First-principles data

- Al₇PAs₆ (#8), phosphorus-site silicon (Si_{P}), sublattice concentration 1/5: r2SCAN lattice parameter a 13.25 Å, b 4.003 Å, unit-cell edge length c 12.01 Å, average bond length at the dopant site (4 nearest neighbors) 2.424 Å, relative change in mean atomic volume 0.430 %
- Pd₂Ge (#157), palladium-site antimony (Sb_{Pd}) (11-fold site), sublattice concentration 1/18: r2SCAN substitutional energy 2.1 eV
- Co₃Ti₄ (#148): r2SCAN lattice parameter a 11.30 Å, unit-cell edge length c 5.238 Å
- KBiSTe (R3m), neutral Bi-on-S antisite, 28-atom cell, from the pure elements: PBEsol formation energy E_f 2.6 eV
- CdPb₂SSe₂ (#44): HSE06 calculated band gap Eg 0.9 eV
- rhombohedral KO₃I (112̄0) surface, t_film = 6.2 Å: r2SCAN EA 2.5 eV
- GaIn₇GeP₇ (#1), dopants far apart: HSE06 calculated maximum gap around the Fermi energy 0.631 eV, calculated HOMO-LUMO gap 0.000 eV
- PtSTe (#12), neutral interstitial oxygen (Oᵢ), 36-atom supercell, referenced to the pure elements: HSE06+D3(BJ) (remark: doubtful: it includes the strain energy of another functional's geometry) formation energy E_f -0.8 eV
- Pt2Ni5 (C2/m): r2SCAN volume per atom 12 Å3/atom
- Ga₃In₃S₂Te₄ (#8): LDA hole effective mass (harmonic mean over directions) 0.692 m_0
- GaAlN2 (Pna21), (010) surface, 9.4 Å film: EV93 EA 2.7 eV
- InYSe₃ (#11): PBEsol volume per atom 29 Å3/atom
- Ti₃GeN (#63), neutral interstitial carbon (Cᵢ), 30-atom supercell, referenced to the pure elements: HSE06 (remark: doubtful: it includes the strain energy of another functional's geometry) formation energy E_f 1.7 eV
- Al₂Ga₂N₃As (#1), arsenic-site sulfur (S_{As}) (next to 1 Al and 3 Ga), sublattice concentration 1/4: r2SCAN substitutional energy -0.9 eV
- calcium carbide-III, carbon-site boron (B_{C}) (5-fold site), sublattice concentration 1/16: HSE06 (remark: doubtful: it includes the strain energy of another functional's geometry) substitutional energy 2.7 eV
- alpha-molybdenum trioxide (#62), oxygen-site selenium (Se_{O}) (site 3 of 3), 2.08% Se substitution: r2SCAN+rVV10 lattice parameter a 14.10 Å, b 3.718 Å, unit-cell edge length c 3.905 Å, average bond length at the dopant site (2 nearest neighbors) 2.405 Å, relative change in mean atomic volume 3.475 %